Calculated properties

| Compound | Space group | Case | Theory | Remark | Result |
|---|---|---|---|---|---|
| RuAl (CsCl prototype), Σ5 (310)[001] symmetric tilt GB, W on Al site | - | one solute atom per 0.84 nm² | PBEsol | not checked against measurements | Rice-Wang embrittlement energy per solute atom, signed negative for embrittlers and positive for cohesion enhancers, solute at its lowest-energy site on either fracture surface -0.21 eV |
| fluorinated monoclinic ZrO2(-111), with 18.0 F per nm² | - | reaction Zr* + 4 F* + 4 Hacac(g) → Zr vacancy + Zr(acac)4(g) + 4 HF(g) at a top Zr atom (originally bonded to already come out onto the surface, 6.4 Å from its site, and has 6 F), in a rebuilt form of the surface, 1.33 nm² cell | RPBE//r2SCAN+rVV10 | r2SCAN+rVV10 missed its lab check on which materials etch; the surface has many rebuilt forms, and lower ones may exist; the surface is metastable, as it has a lower form | net reaction energy per atom removed 2.88 eV |
| TiCl4 adsorbed on hydroxylated wurtzite ZnO(10-10), with 3.0 terminal OH, 3.0 bridging OH and 3.0 H2O per nm² | - | coverage 0.75 per nm², intact | r2SCAN+rVV10 | not checked against measurements; partly dissociated, with a bond stretched by over 18%; a bond of the surface opens | binding energy to the surface (negative if bound) -2.02 eV |
| gas-phase reaction MoF6 + cyclo[NHSiH2NHSiH2] → Mo(cyclo[NSiH2NHSiH2])F5 + HF | - | second reactant: a molecular model of a silazane ring of two Si; surface modeled: silicon nitride | ωB97X-D3(BJ) | a structure keeps a stray imaginary mode | Δ_rS(298 K, 1 bar) -3.4 J/(mol K); zero-point energy correction to the reaction enthalpy -6.6 kJ mol⁻¹ |
| perovskite CaTiO3 with 1 Y for Ti and 1 Ta for Ti in 8 formula units | - | lowest arrangement found, stress-free, space group P1 | PBEsol | not checked against measurements | min. optical phonon freq. at Γ (40 atoms/cell, no NAC) 60 cm⁻¹; highest zone-centre optical phonon frequency in the 40-atom cell without LO-TO splitting 820 cm⁻¹ |
| dicobalt hexacarbonyl tert-butylacetylene adsorbed on amorphous InGaZnO4 with 6.9 OH per nm² | - | coverage 0.43 per nm², intact | r2SCAN+rVV10 | one small patch, and a learned potential made the glass; the surface is metastable, as it has a lower form | closest H···O hydrogen-bonding contact, surface O-H as donor 2.12 angstrom; largest Co-C bond length change upon adsorption 0.012 angstrom |
| c-CH₂CH₂CH₂CH₂CH₂/Mo(321) | - | - | rev-vdW-DF2 | - | minimum bond length from adsorbed-species carbon to surface molybdenum 2.65 angstrom; minimum bond length from adsorbed-species hydrogen to surface molybdenum 2.16 angstrom; r_max(C–C), adsorbate-internal bonds 1.55 angstrom |
| the gas-phase reaction CH3CH2I → C2H5 + I | - | - | ωB97M(2)//PBE0-D3(BJ) | - | heat of reaction, ΔH, at 298 K 234.1 kJ mol⁻¹ |
| β-Ga2O3 | C2/m | Mo on Ga's site, on the 4i site with 4 O neighbours at a mean 1.85 Å | r2SCAN with HSE06 band edges | less sure for a partly filled d or f shell; the host's gap may be too narrow | (+2/+1) thermodynamic transition level above the valence band edge 2.77 eV; (+2/+1) thermodynamic transition level below the conduction band edge 1.43 eV |
| TiC (titanium monocarbide) | Fm3̄m, cubic | silver diffusion by exchange with a vacancy, on C's site, paired with a vacancy of C | PBEsol on r2SCAN geometries | the same calculation in r2SCAN missed its lab check | activation energy of diffusion at a fixed vacancy concentration 2.86 eV |
| clean Si₀.₇₅Ge₀.₂₅(001) surface with (2×1) periodicity | - | reaction SiH4(g) → SiH3* + H* (dissociative adsorption) at the two atoms of one dimer (bare Si and bare Si), 2.41 nm² cell | r2SCAN+rVV10 | one random arrangement of the alloy | formed Si-Si bond length in the final state (FS) 2.34 angstrom; interatomic distance of the newly created H-Si bond in the reaction product 1.49 angstrom |
| HCOOH* → HCO* + OH* on Ru(0001) | - | - | r2SCAN+rVV10//rev-vdW-DF2 | not checked against measurements | ΔE_r (each adsorbed species calculated separately) -0.65 eV |
| SiO2 on the polar faces of 4H-SiC | - | Si atom (bonded to 4 C at 1.80 to 1.87 Å; bonded to the added C; 3.5 Å into the 4H-SiC from the interface at the C face (000-1) of 4H-SiC) at interstitial C (charge +1; spin moment 1 μB; 5.3 Å into the 4H-SiC from the interface at the C face (000-1) of 4H-SiC) in a stack | HSE06 | one small model of the interface | IAO atomic charge of silicon in the electronic ground state 1.08 e |
| α-quartz SiO₂(0001) with a surface concentration of geminal silanols of 9.7 × 10¹⁴ cm⁻² | - | ordered monolayer of the silanetriol C11H26O3Si (O-H* + R-Si(OH)3 → O-Si(OH)2R* + H2O, R = undecyl), 4.87 molecules per nm², 1 per cell | rev-vdW-DF2 | not checked against measurements; the silanes aren't cross-linked; includes a rearrangement of the surface | per-molecule reaction energy ΔE_r (from the uncoated surface and gaseous reactant, ΔE_r < 0 favorable) -1.24 eV; reaction energy per unit area relative to the uncoated surface and gas-phase molecules (negative = favorable) -6.0 eV/nm² |
| gas-phase silylation Nb((CH3)3CN)(N(CH3)2)3 + SiH4 → Nb((CH3)3CN)(N(CH3)2)2(SiH3) + HN(CH3)2 | - | - | r2SCAN-D4//ωB97X-D3(BJ) | not checked against measurements | reaction enthalpy ΔH_r (298 K) 72.9 kJ mol⁻¹ |
| Sn/graphene (single adatom) | - | - | transition-state theory on PBEsol with r2SCAN+rVV10's prefactor | the same calculation in r2SCAN+rVV10 missed its lab check on barriers; only a scale, as the barrier is under 3 kT | rate constant k_hop(25 °C) per path, easiest direction 3.2e+11 s⁻¹; rate constant k_hop(100 °C) per path, easiest direction 3.4e+11 s⁻¹; rate constant k_hop(250 °C) per path, easiest direction 3.6e+11 s⁻¹; rate constant k_hop(400 °C) per path, easiest direction 3.7e+11 s⁻¹ |
| clean Ru(0001) vs. a-Si₃N₄ bearing 4.3 NH₂/nm² and 4.3 NH/nm² | - | initial uptake of bis(2,4-dimethylpentadienyl)ruthenium after the inhibitor acetic acid (100 Pa; a layer with a one-molecule gap in each cell wherever it stays), precursor at 10 Pa | transition-state theory on rev-vdW-DF2//r2SCAN+rVV10 (no better than guessing on published processes) | this method missed its lab check on sticking probabilities; first steps on ideal surfaces, not a film's selectivity; one patch of a glass that a learned potential made; the slab has a lower form; this approach missed its lab check on selectivity; uptake on Ru(0001) is rough; uptake on Si3N4 may be too low | log10 of the uptake selectivity for Ru(0001) over Si₃N₄ (ratio of rates) at 150 °C 9.7; log10 of the uptake selectivity for Ru(0001) over Si₃N₄ (ratio of rates) at 250 °C 7.7; log10 of the uptake selectivity for Ru(0001) over Si₃N₄ (ratio of rates) at 350 °C 6.4 |
| gaseous In(NCO) | - | name: (isocyanato)indium | ωB97M-V//ωB97X-D3(BJ) | - | In 5s character of the orbital vacated on vertical ionization 34 %; N 2p character of the orbital vacated on vertical ionization 34 %; O 2p character of the orbital vacated on vertical ionization 18 %; In 5p character of the orbital vacated on vertical ionization 8 %; RMS radius of the vertically ionized orbital 2.2 angstrom |
| the reaction Al(acac)I2* → Al(acac)I* + I* on Al/Co-terminated CoAl(110) | - | acac: acetylacetonate | harmonic transition-state theory on RPBE//rev-vdW-DF2 | the barrier may be far too high, as the path may not begin at the reactant's lowest pose | log10 of the reactive sticking probability at 300 °C -9.6 |
| Hf atom occupying an W site in amorphous WN | - | mean over sites | RPBE on r2SCAN geometries | not checked against measurements; a learned potential made the glass | substitutional formation energy referenced to bulk Hf and bulk W -2.34 eV |
| aqueous Ge–O bond-breaking reaction between H2O and Ge(OH)₃-OSi(OH)₃ (a molecular model of the oxide of SiGe) | - | 3 further explicit waters, in pure water, associative path | ωB97M-V/SMD//B3LYP-D4 | this method missed its lab check | G_rel of the reactant complex (RC) at 25 °C, with the infinitely separated reactants set to zero 4.3 kJ mol⁻¹; ΔG of the first intermediate (adduct) vs. separated reactants at 25 °C 18.9 kJ mol⁻¹; Gibbs free energy change from the separated reactants to the second intermediate, an adduct, at 25 °C 50.1 kJ mol⁻¹; Gibbs energy ΔG at 25 °C of the third intermediate (an adduct) referenced to infinitely separated reactants 36.7 kJ mol⁻¹; Gibbs free energy of the product complex relative to the separated reactants at 25 °C 11.8 kJ mol⁻¹ |
| Si vacancy on Ni-terminated δ-Ni2Si(100) | - | ideal cut, lowest-energy termination | RPBE | not checked against measurements; its lowest form is Ni vacancy plus Ni on Si's site | effective formation energy E_f,eff at T = 300 °C, referenced to the stoichiometric bulk 1.36 eV |
| bare Cu(111) slab | - | Cl atom (bonded to 3 Cu of the surface) of reacted Si(nPr)Cl3 (split into C3H7Cl2Si (on Cu) and Cl (on Cu)), coverage 1.14 per nm² | r2SCAN on r2SCAN+rVV10 geometries | other products may be lower | Q_Bader of Cl (ground state) -0.55 e; Bader charge on Cl in the core-hole state, including the charge of the hole -0.03 e; core-hole-induced increase in the adsorbate's Bader electron count (overestimates CT) 0.56 |
| 4H-silicon carbide | - | nitrogen interstitial (Nᵢ), 4H polytype, charge 0, Cs symmetry, local vibrational mode: the highest of 4, mainly a stretch of C-N | r²SCAN | - | fraction of the mode's kinetic energy on a C atom 1.38 Å from the defect's N atom 0.52; mode kinetic energy fraction on the defect N 0.47; tilt of the defect N atom's oscillation direction away from the c-axis 54 degrees |
| amorphous HfO2 with 6.7 OH per nm² | - | reaction [C6H5S]* + HfCp(NMe2)3 → NMe2* + [C6H5S]Hf(C5H5)(NMe2)2 (HfCp(NMe2)3 = (cyclopentadienyl)tris(dimethylamido)hafnium) at a full inhibitor layer of benzenethiol (bound by PhSH + OH* → C6H5S* + H2O; 4.2 per nm²), less one molecule per cell,, 1.19 nm² cell | r2SCAN+rVV10 | not checked against measurements; one patch of a glass that a learned potential made | reaction energy from the separated reactants to the adsorbed products -0.61 eV; reaction energy from the separated reactants to the separated products -0.04 eV |
| gaseous PH(OH) | - | name: hydrido(hydroxo)phosphorus | binary-encounter-Bethe (BEB) theory on Hartree-Fock orbitals with an ωB97M-V threshold | not checked against measurements | total ionization cross section at an incident electron energy of 70 eV 5.61 Å²; total ionization cross section at an incident electron energy of 100 eV 5.43 Å²; total ionization cross section at an incident electron energy of 200 eV 4.28 Å²; total ionization cross section at an incident electron energy of 500 eV 2.51 Å²; total ionization cross section at an incident electron energy of 1000 eV 1.52 Å² |
| interstitial O in amorphous In-Ga-Zn-O with an In:Ga:Zn atomic ratio of 4:2:3 | - | at a site where it rests at charge 0 as a peroxide ion, with O bonded to Ga at 1.96 Å, In at 2.19 Å, and O bonded to In at 2.09 Å, Zn at 2.19 Å, In at 2.64 Å | DD-PBE0 | a learned potential made the glass; not checked against measurements, and a related check on crystals missed; one site in one model; includes a lasting rearrangement of the glass | (0/−2) thermodynamic transition level below the conduction band edge 1.40 eV; (0/−2) thermodynamic transition level above the valence band edge 1.82 eV |
| gas-phase dissociation InCl2(OEt) → InCl(OEt) + Cl | - | - | r2SCAN-D4//ωB97X-D3(BJ) | not checked against measurements | bond dissociation energy at 0 K 3.62 eV |
| an isolated pair of neutral Br and Tc atoms | - | lowest electronic state found, spin-unrestricted | scalar-relativistic r2SCAN | - | N_α − N_β at R = 1.3 Å 0.00; N_α − N_β at R = 1.4 Å 0.00; N_α − N_β at R = 1.5 Å 2; N_α − N_β at R = 1.6 Å 4; N_α − N_β at R = 1.8 Å 4; N_α − N_β at R = 2 Å 4 |
| conversion of SiH* to H* + Si* on an IrSi(011) slab with Si termination (bulk axes b < a < c) | - | - | rev-vdW-DF2 | not checked against measurements | ΔE_r (each adsorbed species calculated separately) -0.13 eV |
| an O vacancy with 2 N in place of 2 O beside it near the interface of amorphous HfO2 on amorphous In2O3 | - | 5.4 Å into the amorphous HfO2 from interface 1 | r²SCAN | one site in one model; a nearby site is lower; a lower state of another sort isn't counted; includes a wider rearrangement of the stack; the same calculation in HSE06 missed its lab check | E_t − E_v (+3/+2), a-In₂O₃ 0.13 eV |
| unsupported ultrathin film of alpha-phase Al₂O₃ (corundum, R3̄c) consisting of 9 cation layers parallel to (101̄0) | - | indexed on a 4.8 × 4.8 × 13.0 Å cell, bare | one-shot HSE06 on r2SCAN+rVV10 orbitals and geometries | this method missed its lab check; the k-mesh can miss a band edge | IP (bulk VBM, average of both sides) 8.70 eV |